DFT results

Q: What does LAK on r2SCAN geometries give for a Ga atom (bonded to 4 O at 1.80 to 1.85 Å) (the lower in coupling of 2 such) in amorphous InGaZnO4 (defect-free, quenched sample 5) (remark: such values missed their lab check; a learned potential made the glass)?
A: The quadrupole coupling C_Q of ⁷¹Ga is 11.6 MHz.